First-principles data

[DFT-PBEsol] ZrInCsF6 (C2): volume = 23.5 Å³/atom
[WC] Zr3TiO (Pm-3m): volume = 17.5 Å³/atom